GGA-PBEsol run on TaVPd6 (#123), Mo-on-vanadium substitution, 1 in every 4 substituted finished: lattice constant a = 5.508 Å, lattice constant c = 3.880 Å, mean distance from the doped site to its 12 nearest neighbours = 2.758 Å, change in volume per atom = 0.504 %
r2SCAN meta-GGA run on L10 titanium aluminide, Mg-on-Al substitution, 25% Mg substitution finished: lattice constant a = 2.857 Å, lattice constant c = 4.083 Å, mean distance from the doped site to its 12 nearest neighbours = 2.867 Å, change in volume per atom = 3.785 %
r2SCAN meta-GGA run on hexagonal tungsten disilicide finished: lattice constant a = 4.580 Å, lattice constant c = 6.609 Å; vs observed: a = 4.61, c = 6.415 Å (hexagonal C40, metastable phase)
r2SCAN+D3(BJ) run on Ga2Al2TeSe3 (#156) finished: lattice constant a = 3.833 Å, lattice constant c = 32.85 Å
r2SCAN meta-GGA run on Y3Pt2Si3 (#63), As-on-Si substitution (9-fold site), 1 in every 18 substituted finished: lattice constant a = 4.271 Å, lattice constant b = 10.33 Å, lattice constant c = 14.23 Å, mean distance from the doped site to its 2 nearest neighbours = 2.656 Å, change in volume per atom = 0.177 %
r2SCAN meta-GGA run on Sr2CaWO6 (P21/c), Y substituting for Sr, 1 in 8 finished: lattice constant a = 5.720 Å, lattice constant b = 5.876 Å, lattice constant c = 9.948 Å, mean distance from the doped site to its 8 nearest neighbours = 2.503 Å, change in volume per atom = -1.081 %
r2SCAN meta-GGA run on ScCu4In (F-43m), Ag substituting for Cu, 1 in 16 finished: lattice constant a = 7.062 Å, mean distance from the doped site to its 6 nearest neighbours = 2.572 Å, change in volume per atom = 2.050 %
r2SCAN meta-GGA run on B3P2Sb (#156), Si-on-P substitution (site 4 of 4), 1 in every 16 substituted finished: lattice constant a = 3.381 Å, lattice constant c = 16.69 Å, mean distance from the doped site to its 4 nearest neighbours = 2.052 Å, change in volume per atom = 0.048 %
r2SCAN+D3(BJ) run on rhombohedral bismuth(III) telluride finished: lattice constant a = 4.393 Å, lattice constant c = 31.61 Å; vs observed: a = 4.38, c = 30.45 Å (tetradymite, 298 K)
r2SCAN meta-GGA run on beta-Ti3Au (Pm-3n), Cd substituting for Au, 1 in 16 finished: lattice constant a = 5.090 Å, mean distance from the doped site to its 12 nearest neighbours = 2.886 Å, change in volume per atom = 0.407 %
r2SCAN meta-GGA run on MgIr2In (Fm-3m) finished: lattice constant a = 6.314 Å
r2SCAN meta-GGA run on Mg4PtSn (R-3m), In substituting for Mg (10-fold site), 3.57% In finished: lattice constant a = 4.608 Å, lattice constant c = 22.50 Å, mean distance from the doped site to its 10 nearest neighbours = 3.031 Å, change in volume per atom = 0.082 %